Computed values

Compound  Symmetry  System  Theory  Remark  Result
BaSbAs  P3m1  -  r2SCAN  -  average DOS within approximately ±0.2 eV of the Fermi level 0.182 states/eV per atom; mean magnitude of the group velocity on the Fermi surface 6.066 10⁵ m/s
Mg3Pd2Ag3(10-10) surface  P-62m  18.8 Å thick  PET-OMat-S (machine-learned potential)  -  E_surf 1.08 J/m^2
GaAl5N6  P3m1  neutral N vacancy (site 6 of 6), 48-atom cell  r2SCAN  -  average outward relaxation of the first-neighbor shell around the defect -0.038 Å; maximum host-atom displacement 0.086 Å
Sr4SnSiO8  F222  -  AM05  -  directionally averaged hole effective mass (harmonic mean) 2.683 m_e; E_mix (ref. Sr2SiO4 and Sr2SnO4, both Fddd) 25.83 meV atom⁻¹
Mg3ZnAl3  P63/m  Ga replacing Al (Ga_Al), 1 in every 12 substituted  PBEsol  -  ΔE_sub -0.18 eV
LaAuAl(100) surface  Imm2  4.6 Å thick  HSE12s  -  computed band gap 0.00 eV
Y2CI2  R-3m  -  rVV10  -  incompressibility 40 GPa
In2Ga2SeTe3  P3m1  Pb replacing In (Pb_In) (site 1 of 2), 1 in every 8 substituted  vdW-DF-C09  doubtful: it includes the strain energy of another functional's geometry  ΔE_sub 0.90 eV
Ti6In2N(10-10) surface  P-3m1  15.3 Å thick  LDA  -  average DOS within approximately ±0.2 eV of the Fermi level 1.415 states/eV per atom
BaCa2MgSi2O8  P-3  -  optPBE-vdW  -  m_e* 0.42 m_e
K2Na2HgAs2(11-20) surface  R-3m  8.0 Å thick  MS0  -  computed band gap 0.76 eV
ScCu2Si  Cmcm  neutral antisite Si on the Cu sublattice (Si_Cu), 32 atoms per supercell, pure elements as reference  r2SCAN  -  formation enthalpy -0.15 eV
InAl2AsSb2  P1  -  rMS-RPBEl  -  computed largest gap near E_F 0.532 eV; computed highest occupied to lowest unoccupied eigenvalue gap 0.532 eV
GeSi4C4Sn  Cm  Bi replacing Ge (Bi_Ge), 1 in every 5 substituted  r2SCAN  -  ΔE_sub 1.99 eV
CdHgSeTe(11-20) surface  R3m  6.7 Å thick  r2SCAN  -  IP 5.49 eV
CaPd2Sn(10-10) surface  P63/mmc  11.8 Å thick  r²SCAN+D3(BJ)-ATM  -  E_surf 1.38 J/m^2
In4AlP4Sb(100) surface  I-4m2  4.2 Å thick  PBEsol  -  E_surf 0.54 J/m^2
Mg5In(100) surface  Amm2  4.8 Å thick  r2SCAN  -  mean nearest-neighbour distance 3.064 Å; film thickness measured between the outermost atomic centers 3.405 Å; closest atom–atom distance 3.015 Å
Ag2HgSnTe4  I-42m  Li replacing Hg (Li_Hg), 1 in every 4 substituted  PET-MAD-S 1.6+D3(BJ) (machine-learned potential)  -  ΔE_sub -1.39 eV
PtBi2Se  R-3m  neutral Se vacancy (V_Se), simulation box of 28 atoms  HSE06  -  average DOS within approximately ±0.4 eV of the Fermi level 0.423 states/eV per atom
Ba2Pt5Au5  Pmmm  Hg replacing Au (Hg_Au) (next to 2 Au and 4 Pt), dopant: Hg, 20%  r2SCAN  -  mean dopant-site bond length (CN = 6) 2.792 Å; relative change in volume per atom 1.487 %
Ti3Pd4In2  P-3m1  (10-10) surface, 15.4 Å film  WC  doubtful  work function φ 4.02 eV
PbSe3  Pnma  -  SCAN+rVV10  -  computed highest occupied to lowest unoccupied eigenvalue gap 0.104 eV
NiBi2O6(001) surface  P42/mnm  19.5 Å thick  r2SCAN  -  average DOS within approximately ±0.2 eV of the Fermi level 0.172 states/eV per atom; spin polarisation near the Fermi level -72.74 %
CuSnSb(110) surface  F-43m  4.6 Å thick  TASK  -  work function φ 4.26 eV
TaCu2Al(110) surface  P4mm  6.0 Å thick  PBEsol  -  average DOS within approximately ±0.2 eV of the Fermi level 0.632 states/eV per atom
RuCu3Al6  P3m1  Pb substituting for Al (site 1 of 6), 1 in 18  rSCAN  -  average DOS within approximately ±0.4 eV of the Fermi level 0.208 states/eV per atom
PtCu2Al  F-43m  (110) surface, 4.2 Å film  SOGGA  doubtful: it includes the strain energy of another functional's geometry  E_surf 1.79 J/m^2
Ca2Fe2P2CN  Imma  -  HSE06  -  average DOS within approximately ±0.4 eV of the Fermi level 0.215 states/eV per atom; spin polarisation near the Fermi level 12.55 %; maximum site-projected spin moment 2.442 μ_B; E_mix (ref. CaFePN and CaFePC, both P4/nmm) -75.75 meV atom⁻¹
Ba2WO5  Pnma  P substituting for O (site 3 of 4), 1 in 20  r2SCAN  -  ΔE_sub 6.67 eV
Ti4VAl2C3  R3m  neutral Ti vacancy (Vac_Ti) (site 3 of 4), 40 atoms per supercell, pure elements as reference  HSE06  doubtful: it includes the strain energy of another functional's geometry  formation enthalpy 4.78 eV
In3Ga3SSe5  -  Pb replacing Ga (Pb_Ga) (next to 1 In, 2 S and 1 Se) in a sheet, 1 in every 9 substituted  r2SCAN  -  computed largest gap near E_F 0.980 eV; computed highest occupied to lowest unoccupied eigenvalue gap 0.000 eV